{"formula": "Ca-substituted m-phase HfO2 (P21/c) with a Ca cation fraction of 3.12% and a compensating O-vacancy fraction of 1.56%", "case": "epitaxially strained to the (111) plane of the polar phase at -1% biaxial strain, in its own lowest-energy orientation, single Hf31CaO63 SQS", "xc": "DFT-PBEsol", "remark": "not checked against measurements; the monoclinic phase is strongly distorted", "mean static relative permittivity at constant strain": 22.2, "static permittivity normal to the film at fixed strain, with its long axis at about 55° to the film's normal, its twofold axis at about 55° to the film's normal and the normal within its acute angle": 20.4, "⟨ε∞⟩": 4.88, "lowest principal static dielectric constant at constant strain": 15.7, "intermediate principal low-frequency dielectric constant at constant strain, ionic plus electronic": 21.4, "greatest principal value of the static relative permittivity tensor at zero strain change": 29.5}
{"formula": "orthorhombic Pca2_1 HfO2 doped with Sn on 6.25% of the cation sites, with uncompensated vacancies on 1.56% of the O sites", "case": "no applied stress, one SQS realization with cell contents Hf30Sn2O63", "xc": "DFT-r2SCAN", "remark": "not checked against measurements", "mean static relative permittivity at constant strain": 22.2, "⟨ε∞⟩": 4.80, "static dielectric tensor component ε11 at fixed strain, with 1 along the long axis a": 19.5, "static dielectric constant along b at fixed strain": 23.7, "εc at fixed strain (static, polar axis)": 23.4}
{"formula": "polar orthorhombic (Pca21) Hf0.5Zr0.5O2 with La on 3.12% of the cation sites, Ga on 3.12% of the cation sites and compensating vacancies on 1.56% of the O sites", "case": "stress-free, one quasi-random Hf15Zr15LaGaO63 cell", "xc": "r2SCAN+rVV10", "mean static relative permittivity at constant strain": 23.3, "static dielectric tensor component ε11 at fixed strain, with 1 along the long axis a": 21.0, "static dielectric constant along b at fixed strain": 24.0, "εc at fixed strain (static, polar axis)": 24.9}
{"formula": "tetragonal P42/nmc HfO2 with Mg substituting 3.12% of the cation sites and charge-compensating vacancies on 1.56% of the O sites", "case": "epitaxially strained to the (111) plane of the polar phase at -2% biaxial strain, in its own lowest-energy orientation, single Hf31MgO63 SQS", "xc": "DFT-PBEsol", "remark": "the same calculation in r2SCAN+rVV10 missed its lab check; the tetragonal cell is distorted, and is tetragonal only on average; linear only in small fields", "mean static relative permittivity at constant strain": 37.5, "static permittivity normal to the film at fixed strain, with its fourfold axis at about 55° to the film's normal": 39.8, "lowest principal static dielectric constant at constant strain": 19.4, "intermediate principal low-frequency dielectric constant at constant strain, ionic plus electronic": 44.5, "greatest principal value of the static relative permittivity tensor at zero strain change": 48.6}
{"formula": "TiO2:Mg,H (rutile, 1 Mg_Ti + 2 H_i in 16 f.u.)", "case": "lowest arrangement found, stress-free, space group P-1, the ideal rutile cell's axes a ≤ b, single domain at 0 K and fixed strain", "xc": "DFT (LDA)", "remark": "the same calculation in r2SCAN+rVV10 missed its lab check; the rutile cell can't hold a distortion that may lower it; functionals disagree over twofold along one direction; functionals disagree on whether it's polar; undoped rutile TiO2 comes out much too soft", "Tr(ε_static)/3": 137, "static εr (E ∥ a)": 86.0, "zero-frequency dielectric constant for E ∥ b": 112, "static permittivity parallel to the c axis": 215}
{"formula": "tetragonal (P42/nmc) Hf0.5Zr0.5O2 with Al on 6.25% of the cation sites, compensating vacancies on 1.56% of the O sites and uncompensated vacancies on 1.56% of the O sites", "case": "stress-free, one quasi-random Hf15Zr15Al2O62 cell", "xc": "r2SCAN+rVV10", "remark": "this method missed its lab check; the cell is held, and may deform if free; linear only in small fields; functionals disagree widely", "mean static relative permittivity at constant strain": 65.5, "lowest principal static dielectric constant at constant strain": 18.9, "intermediate principal low-frequency dielectric constant at constant strain, ionic plus electronic": 72.7, "greatest principal value of the static relative permittivity tensor at zero strain change": 104.9}
{"formula": "PbTiO3 in its perovskite form", "case": "(001)-oriented film under -2% biaxial strain, space group P4mm, pseudocubic axes with a ≤ b, single domain, 0 K, constant strain", "xc": "r2SCAN+rVV10 with PBEsol's Born charges and ε∞", "remark": "this method missed its lab check; the cell is polar, so this may be a frozen ferroelectric's response", "Tr(ε_static)/3": 102, "out-of-plane static dielectric constant": 26.4, "static εr (E ∥ a)": 141, "zero-frequency dielectric constant for E ∥ b": 141, "static permittivity parallel to the c axis": 26.4}
{"formula": "Al-doped polar orthorhombic ZrO2 (Pca2₁) with Al on 6.25% of cation sites and charge-compensating vacancies on 1.56% of O sites", "case": "(111) film, εxx = εyy = +1%, single SQS cell (Zr30Al2O63)", "xc": "DFT-PBEsol", "remark": "not checked against measurements", "mean static relative permittivity at constant strain": 30.3, "clamped out-of-plane dielectric constant of the film (static)": 32.7, "⟨ε∞⟩": 5.38, "static dielectric tensor component ε11 at fixed strain, with 1 along the long axis a": 22.7, "static dielectric constant along b at fixed strain": 31.1, "εc at fixed strain (static, polar axis)": 37.1}
{"formula": "polar orthorhombic (Pca21) Hf0.5Zr0.5O2 with Y on 6.25% of the cation sites and compensating vacancies on 1.56% of the O sites", "case": "(111) film at +3% biaxial strain, one quasi-random Hf15Zr15Y2O63 cell", "xc": "DFT (LDA)", "remark": "not checked against measurements", "mean static relative permittivity at constant strain": 29.0, "clamped out-of-plane dielectric constant of the film (static)": 27.9, "⟨ε∞⟩": 5.23, "static dielectric tensor component ε11 at fixed strain, with 1 along the long axis a": 22.1, "static dielectric constant along b at fixed strain": 30.1, "εc at fixed strain (static, polar axis)": 34.8}
{"formula": "Sc-substituted rutile TiO2 (12-f.u. supercell, 2 Sc_Ti, 1 oxygen vacancy)", "case": "lowest arrangement found, stress-free, space group Pm, the ideal rutile cell's axes a ≤ b, single domain at 0 K and fixed strain", "xc": "DFT (LDA)", "remark": "the same calculation in r2SCAN+rVV10 missed its lab check; the rutile cell can't hold a distortion that may lower it; the cell is polar, so this may be a frozen ferroelectric's response; undoped rutile TiO2 comes out much too soft", "Tr(ε_static)/3": 75.9, "static εr (E ∥ a)": 62.1, "zero-frequency dielectric constant for E ∥ b": 62.1, "static permittivity parallel to the c axis": 104}
{"formula": "Y-doped, O-deficient anatase TiO2 (2 Y_Ti + 1 V_O in 8 f.u.)", "case": "lowest in energy of the arrangements tried, relaxed to σij = 0, P1 space group, ideal anatase frame with a ≤ b, one domain, fixed-strain response at 0 K", "xc": "DFT (LDA)", "remark": "the same calculation in r2SCAN+rVV10 missed its lab check; the anatase cell is probably only metastable; the anatase cell is partly reconstructed", "Tr(ε_static)/3": 20.3, "static εr (E ∥ a)": 16.5, "zero-frequency dielectric constant for E ∥ b": 24.1, "static permittivity parallel to the c axis": 20.1}
{"formula": "Ruddlesden-Popper Sr3Ti2O7 with Ti-site Zr substitution (x = 2/2 per formula unit)", "case": "lowest arrangement found, stress-free, space group P21, the ideal Ruddlesden-Popper cell's axes a ≤ b, single domain at 0 K and fixed strain", "xc": "DFT-PBEsol", "remark": "the same calculation in r2SCAN+rVV10 missed its lab check; a very soft mode makes the permittivity uncertain along one axis; functionals disagree on whether it's polar", "Tr(ε_static)/3": 57.7, "static εr (E ∥ a)": 74.6, "zero-frequency dielectric constant for E ∥ b": 74.6, "static permittivity parallel to the c axis": 23.8}
{"formula": "(Al, Mo) co-doped rutile TiO2 with 2 Al and 1 Mo on Ti sites in 8 formula units", "case": "Imm2 symmetry, lowest in energy of the configurations tested, zero-stress cell, axes as in ideal rutile (a ≤ b), single domain at constant strain and 0 K", "xc": "DFT (LDA)", "remark": "the same calculation in r2SCAN+rVV10 missed its lab check; the cell is polar, so this may be a frozen ferroelectric's response; undoped rutile TiO2 comes out much too soft", "Tr(ε_static)/3": 40.7, "static εr (E ∥ a)": 35.5, "zero-frequency dielectric constant for E ∥ b": 35.5, "static permittivity parallel to the c axis": 50.9}
{"formula": "cerium-doped tetragonal-phase ZrO2 (P42/nmc), doping level 37.5% of cation sites", "case": "no applied stress, one SQS realization with cell contents Zr20Ce12O64", "xc": "DFT-HSE06", "remark": "the same calculation in r2SCAN+rVV10 missed its lab check", "mean static relative permittivity at constant strain": 45.3, "lowest principal static dielectric constant at constant strain": 25.6, "intermediate principal low-frequency dielectric constant at constant strain, ionic plus electronic": 52.1, "greatest principal value of the static relative permittivity tensor at zero strain change": 58.1}
{"formula": "tetragonal P42/nmc ZrO2 with La substituting 6.25% of the cation sites and charge-compensating vacancies on 1.56% of the O sites", "case": "epitaxially strained to the (001) plane of the polar phase at -1% biaxial strain, in its own lowest-energy orientation, single Zr30La2O63 SQS", "xc": "r2SCAN+rVV10", "remark": "this method missed its lab check", "mean static relative permittivity at constant strain": 46.3, "out-of-plane static dielectric constant (constant strain, c axis in plane)": 61.9, "lowest principal static dielectric constant at constant strain": 20.7, "intermediate principal low-frequency dielectric constant at constant strain, ionic plus electronic": 52.7, "greatest principal value of the static relative permittivity tensor at zero strain change": 65.5}
{"formula": "aluminum-substituted tetragonal HfO2 (P42/nmc) with a cation doping level of 12.5%, a compensating vacancy concentration of 3.12% of O sites and sequential dopant filling of adjacent cation layers parallel to (010) of the ferroelectric phase", "case": "Hf28Al4O62 cell at its equilibrium lattice parameters", "xc": "DFT-PBEsol", "remark": "the same calculation in r2SCAN+rVV10 missed its lab check; the tetragonal cell is distorted, and is tetragonal only on average", "mean static relative permittivity at constant strain": 33.9, "lowest principal static dielectric constant at constant strain": 25.3, "intermediate principal low-frequency dielectric constant at constant strain, ionic plus electronic": 35.9, "greatest principal value of the static relative permittivity tensor at zero strain change": 40.4}
{"formula": "TiO2 in the rutile structure with Hf occupying 1 of the Ti sites in 8 formula units", "case": "single-domain (110)-oriented film, pseudomorphic on RuO2, Cm symmetry, axes of the ideal rutile cell with a ≤ b, at 0 K and constant strain", "xc": "r2SCAN+rVV10 with PBEsol's Born charges and ε∞", "remark": "this method missed its lab check; functionals disagree on how polar it is; for one orientation of the dopants; the cell is polar, so this may be a frozen ferroelectric's response; its symmetry isn't settled; undoped rutile TiO2 comes out much too soft", "Tr(ε_static)/3": 790, "out-of-plane static dielectric constant": 238, "static εr (E ∥ a)": 970, "zero-frequency dielectric constant for E ∥ b": 970, "static permittivity parallel to the c axis": 412}
{"formula": "P42/nmc-phase Hf0.25Zr0.75O2 with 4.69% O-site vacancies left uncompensated", "case": "no applied stress, one SQS realization with cell contents Zr24Hf8O61", "xc": "DFT (LDA)", "remark": "the same calculation in r2SCAN+rVV10 missed its lab check", "mean static relative permittivity at constant strain": 44.9, "lowest principal static dielectric constant at constant strain": 20.6, "intermediate principal low-frequency dielectric constant at constant strain, ionic plus electronic": 55.5, "greatest principal value of the static relative permittivity tensor at zero strain change": 58.7}
{"formula": "Sr-site co-substituted SrTiO3 perovskite (1 La + 1 Na, 4-f.u. cell)", "case": "lowest-energy config. found, stress = 0, SG P1, pseudocubic a ≤ b ≤ c, single domain, 0 K, const. strain", "xc": "r2SCAN+rVV10 with PBEsol's Born charges and ε∞", "remark": "this method missed its lab check; a very soft mode makes the permittivity uncertain along one axis; functionals disagree over twofold along one direction; functionals disagree on how polar it is; the soft mode is very sensitive to the pseudopotentials; the cell is polar, so this may be a frozen ferroelectric's response; its symmetry isn't settled; omits the quantum motion that keeps real SrTiO3 non-polar", "Tr(ε_static)/3": 930, "static εr (E ∥ a)": 530, "zero-frequency dielectric constant for E ∥ b": 2010, "static permittivity parallel to the c axis": 247}
{"formula": "CaZrO3 in its perovskite form", "case": "(001)-oriented film under +2% biaxial strain, space group P21/m, pseudocubic axes with a ≤ b, single domain, 0 K, constant strain", "xc": "DFT (LDA)", "remark": "not checked against measurements", "Tr(ε_static)/3": 71.3, "out-of-plane static dielectric constant": 25.7, "static εr (E ∥ a)": 41.0, "zero-frequency dielectric constant for E ∥ b": 147, "static permittivity parallel to the c axis": 25.6}
{"formula": "tetragonal (P42/nmc) HfO2 with Mo on 12.5% of the cation sites and compensating vacancies on 6.25% of the cation sites", "case": "stress-free, one quasi-random Hf26Mo4O64 cell", "xc": "r2SCAN+rVV10", "remark": "this method missed its lab check; the tetragonal cell is distorted, and is tetragonal only on average", "mean static relative permittivity at constant strain": 34.5, "lowest principal static dielectric constant at constant strain": 20.0, "intermediate principal low-frequency dielectric constant at constant strain, ionic plus electronic": 37.9, "greatest principal value of the static relative permittivity tensor at zero strain change": 45.6}
{"formula": "tetragonal (P42/nmc) ZrO2 with Ca on 3.12% of the cation sites and compensating vacancies on 1.56% of the O sites", "case": "clamped to the polar phase's (111) plane at -1% biaxial strain, in its own lowest orientation, one quasi-random Zr31CaO63 cell", "xc": "DFT (LDA)", "remark": "the same calculation in r2SCAN+rVV10 missed its lab check", "mean static relative permittivity at constant strain": 39.0, "static permittivity normal to the film at fixed strain, with its fourfold axis at about 55° to the film's normal": 43.6, "lowest principal static dielectric constant at constant strain": 21.6, "intermediate principal low-frequency dielectric constant at constant strain, ionic plus electronic": 40.6, "greatest principal value of the static relative permittivity tensor at zero strain change": 54.7}
{"formula": "anatase TiO2 co-doped with 1 Ga on Ti and 1 Cl on O sites per 8 formula units", "case": "lowest in energy of the arrangements tried, relaxed to σij = 0, P1 space group, ideal anatase frame with a ≤ b, one domain, fixed-strain response at 0 K", "xc": "DFT-PBEsol", "remark": "the same calculation in r2SCAN+rVV10 missed its lab check", "Tr(ε_static)/3": 22.5, "static εr (E ∥ a)": 28.4, "zero-frequency dielectric constant for E ∥ b": 17.9, "static permittivity parallel to the c axis": 21.0}
{"formula": "tetragonal P42/nmc ZrO2 with Al substituting 6.25% of the cation sites and charge-compensating vacancies on 1.56% of the O sites", "case": "no applied stress, one SQS realization with cell contents Zr30Al2O63", "xc": "r2SCAN+rVV10", "remark": "this method missed its lab check", "mean static relative permittivity at constant strain": 41.5, "lowest principal static dielectric constant at constant strain": 19.2, "intermediate principal low-frequency dielectric constant at constant strain, ionic plus electronic": 44.3, "greatest principal value of the static relative permittivity tensor at zero strain change": 61.0}